Calculated properties

transition-state theory on ωB97M-V predicts that the gas-phase reaction Pb(OiPr)4 → Pb(OH)(OiPr)3 + propene (remark: not checked against measurements) has a log10 of the high-pressure-limit unimolecular rate constant k∞ in s⁻¹ at 200 °C of -13.0, a log10 of the high-pressure-limit unimolecular rate constant k∞ in s⁻¹ at 300 °C of -8.2 and a log10 of the high-pressure-limit unimolecular rate constant k∞ in s⁻¹ at 400 °C of -4.8.
r2SCAN ΔSCF on r2SCAN+rVV10 geometries gives a C atom (bonded to 3 C and Ru; one of 2 alike) of intact adsorbed tricarbonyl(2,3-dimethylbutadiene)ruthenium on uncovered (0001) face of ruthenium (coverage = 0.99/nm2) (remark: not checked against measurements; at best metastable, as a reacted form is lower; a charge-transfer final state, so the main line may lie higher) a core-level C 1s binding-energy shift (relative to C bonded to 3 C and Ru in gaseous Ru(dmbd)(CO)3, after adding the adsorbate-free surface's work function) of -1.17 eV and a final-state (screening) part of the C 1s shift (relative to C bonded to 3 C and Ru in gaseous Ru(dmbd)(CO)3, after adding the adsorbate-free surface's work function) of -1.91 eV.
LAK + Landauer transport gives the Σ11 (441)/(-2-25)[1-10] asymmetric tilt grain boundary in fcc Rh (remark: the same calculation in r2SCAN missed its lab check; a lower structure may exist; may depend on the cell's size) a resistance–area product (RA) of 0.329 fΩ m², a mean probability of electron backscattering into the (441) grain for incidence from that grain of 43.1 %, a mean probability of electron backscattering into the (-2-25) grain for incidence from that grain of 44.0 % and a conductance per area from the Landauer formula of 1.323 ×10¹⁵ S/m².
LAK on r2SCAN geometries gives an O atom (bonded to 1 Ga and 2 Zn; 3.08 Å from the defect) at an O vacancy (charge 0; the missing O was bonded to 1 Ga and 3 Zn; nearest metals Zn at 1.4 Å, Zn at 1.6 Å, Zn at 2.0 Å, Ga at 2.5 Å and Zn at 2.9 Å) in amorphous In-Ga-Zn-O (In:Ga:Zn = 1:3:6) (remark: such values missed their lab check; a learned potential made the glass) an oxygen-17 quadrupolar coupling C_Q of 5.26 MHz.